wurtzite GaN with Ca on 16.7% of the cation sites and Ti on 16.7% of the cation sites, stress-free, one quasi-random Ga32Ca8Ti8N48 cell, uniform polarization reversal through the layered hexagonal structure by HSE06 on r2SCAN+rVV10 geometries -> calculated Eg (at the transition state) 2.00 eV
a-Si₃N₄ surface bearing 4.3 NH₂ groups and 4.3 NH groups per nm², reaction [C6H5S]* + MoCl5 → Cl* + [C6H5S]MoCl4 at a full inhibitor layer of benzenethiol (bound by PhSH + NH2* → C6H5S* + NH3; 3.4 per nm²), supercell area of 1.16 nm² by HSE06-D3(BJ)//r2SCAN+rVV10 (remark: not checked against measurements; its edge-sharing tetrahedra may be unusually reactive; one patch of a glass that a learned potential made; the slab has a lower form) -> ΔE_rxn (separated reactants → adsorbed products) -1.14 eV, ΔE_rxn (separated reactants → separated products) -0.07 eV
the aqueous cleavage of the B-O bond of B(OH)2-OB(OH)2 (a cluster model of B2O3) by HF with H3O⁺, 3 further explicit waters, etchant at 1 mol/L, its parts already together, associative path by ωB97M-V/SMD//B3LYP-D4 (remark: this method missed its lab check; in ωB97M-V/SMD it lies below a neighboring minimum, so is no barrier from that side) -> Gibbs energy ΔG at 25 °C of transition state 2 (2 hydrogen transfers) referenced to infinitely separated reactants 19.5 kJ/mol
SiO₂ layer on the (001) surface of silicon, Si dangling bond (backed by three O) with added NH2 (charge 0; 2.7 Å into the amorphous SiO2 from the interface; nearest its centre are N at 0.3 Å, H at 1.1 Å and H at 1.1 Å) in a stack by PBEsol on HSE06 geometries (remark: atoms' shifts narrowly missed their lab check; one small model of the interface) -> initial-state O 1s binding energy shift due to the defect, for a single atom 3.4 Å from the defect centre 0.08 eV, initial-state Si 2p binding energy shift due to the defect, for a single atom 3.7 Å from the defect centre 0.05 eV, initial-state O 1s BE shift due to the defect for the atom with the lower of 2 distinct values 3.8 Å from its center -0.05 eV, initial-state O 1s core-level shift (CLS) in binding energy due to the defect for a single atom at 3.8 Å from its centre (higher in value of 2 inequivalent sites there) 0.02 eV, initial-state Si 2p binding energy shift due to the defect, for a single atom 3.8 Å from the defect centre 0.04 eV, defect-induced Si 2p XPS binding energy shift in the initial-state approximation, averaged over 2 atoms located 4.1 Å from the center of the defect 0.04 eV